DFT results

When interstitial O near the a-SiO<sub>2</sub>/a-InGaZnO<sub>4</sub> interface (6.2 Å into the amorphous InGaZnO4 from interface 2, bonded to 1 In + 1 O + 1 Zn at charge +2, bonded to 2 Ga + 1 In + 1 Zn at charge -2, Fermi level at the VBM of amorphous InGaZnO4, against O2 molecules) is calculated with DFT (r2SCAN) (remark: one site in one model; not checked against measurements), the formation energy of the +1 charge state is 0.85 eV and the formation energy of the -1 charge state is 2.40 eV.
When HfO<sub>2</sub> (polar orthorhombic Pca2₁) doped with Mg on 6.25% of the cation sublattice and charge-balanced by vacancies on 3.12% of O sites (single-domain (001) epitaxial film at +2% in-plane biaxial strain, single Hf<sub>30</sub>Mg<sub>2</sub>O<sub>62</sub> SQS, 1 ∥ long axis, 3 ∥ polarization defined relative to the fluorite phase) is calculated with DFT-PBEsol (remark: not checked against measurements), the piezoelectric tensor component e<sub>33</sub> is -1.38 C/m², the piezoelectric tensor component e<sub>31</sub> is -2.01 C/m², the piezoelectric tensor component e<sub>32</sub> is -1.33 C/m², the piezoelectric tensor component e<sub>15</sub> is -0.32 C/m² and the piezoelectric tensor component e<sub>24</sub> is 0.48 C/m².
When wurtzite Al0.67Sc0.33N with B on 16.7% of the cation sites ((0001) film at +1% biaxial strain, one quasi-random Al24Sc16B8N48 cell, lowest unconstrained path found for polarization reversal in 48 formula units) is calculated with r2SCAN+rVV10, the volume per cation at the transition state is 22.09 Å^3, the transition-state c/a ratio is 1.485 and the calculated E<sub>gap</sub> (at the transition state) is 2.05 eV.
When lithium at the gallium position (Li<sub>Ga</sub>) in zinc-blende GaAs (F-43m, cubic) (in the q = -2 charge state) is calculated with DFT (r2SCAN) (remark: such values missed their lab check; one k-point can split like atoms by about 0.3 eV), the initial-state As 3d core-level shift (CLS) in binding energy vs. pristine bulk, mean over 4 atoms 2.4 Å from the defect centre is -1.14 eV.
We ran HSE06-D3(BJ)//r2SCAN+rVV10 on the etch step (*Ge)SiCl3 + Cl(g) → *Ge• + SiCl4(g) (Cl• breaking the last Si-Ge back bond, from the Si side; once the site has reacted with 2 Cl2; Ge in place of three of the site's Si neighbours) on Si(100)-(2×1), with one Cl on each dimer atom (1.18 nm² cell) (remark: not checked against measurements; includes the strain of a crowded layer; other bonds change too; without the halogen atom's spin-orbit coupling) and found that its reaction energy from the separated reactants to the separated products is -4.11 eV and its energy of reaction from the isolated reactants to the adsorbed products, without desorption is -4.52 eV.
We ran r2SCAN + Boltzmann transport with a constant mean free path on Sc<sub>3</sub>SnC (Pm-3m, cubic) (r2SCAN-relaxed structure) (remark: not checked against measurements) and found that its transverse Lorentz-force magnetoresistance Δρ/ρ (mean over three axes, B × MFP = 100 T nm) is 0.27 %, its transverse Lorentz-force magnetoresistance Δρ/ρ (mean over three axes, B × MFP = 1000 T nm) is 13 %, its orbital Δρ<sub>∥</sub>/ρ<sub>0</sub> averaged over three axes at Bℓ = 100 T·nm is 0.058 % and its orbital Δρ<sub>∥</sub>/ρ<sub>0</sub> averaged over three axes at Bℓ = 1000 T·nm is 1.6 %.
We ran PBEsol + defect scattering theory on N substituting for Al in an off-center position in HfAl (Cmcm, orthorhombic) (remark: not checked against measurements) and found that its average residual resistivity per at.% over crystal directions, dilute limit is 59.0 μΩ cm per at.%.
We ran r2SCAN on HSE06 geometries on the fluorine-oxygen pair (F<sub>i</sub>–O<sub>C</sub>) in 4H-SiC (4H polytype, charge 0, spin 1/2, on the quasi-cubic site of C, about Cs symmetry, nucleus: F with 2 Si at 1.67 to 1.98 Å, part of the defect, 1.98 Å from the atom with the most spin) and found that its ∫(ρ↑ − ρ↓) dV over the atom's Voronoi cell is 0.019 electrons.